DFT results

Nb2W4IrPt in Pm | r2SCAN meta-GGA | mean distance from W to its 14 nearest neighbours 2.933 Å